| Crystal | Symmetry | Functional | Result |
|---|---|---|---|
| VTe2 | R-3m | r²SCAN+rVV10 | shortest V–Te distance 2.71 Å |
| orthorhombic Ba2InCmTe5 | #36 | r²SCAN+rVV10 | shortest In–Te distance 2.73 Å; shortest Cm–Te bond length 3.04 Å; shortest Ba–Te distance 3.47 Å |
| triclinic Li8Nb2O9 (lithium niobium oxide) | #2 | r2SCAN meta-GGA | shortest Nb–O distance 1.89 Å; shortest Li–O distance 1.92 Å |
| monoclinic ordered W0.5Mo0.5O3 | #14 | r2SCAN meta-GGA | shortest Mo–O distance 1.90 Å; shortest W–O distance 1.90 Å |
| Pt2Zn3 | Fdd2 | r2SCAN meta-GGA | d_NN(Zn–Zn) 2.58 Å; shortest Pt–Zn distance 2.60 Å |
| hexagonal Sr2Pt12Ge7 (strontium platinum germanide) | #174 | r2SCAN meta-GGA | shortest Pt–Ge distance 2.40 Å; shortest Sr–Ge distance 3.17 Å |
| rhombohedral Li3CrU3S8 (lithium chromium uranium sulfide) | #166 | r2SCAN meta-GGA | shortest Cr–S distance 2.51 Å; shortest Li–S distance 2.69 Å; shortest U–S distance 2.75 Å |
| monoclinic MnPtO4 (manganese platinum oxide) | #14 | r²SCAN+U | shortest Mn–O distance 1.88 Å; shortest Pt–O distance 1.97 Å |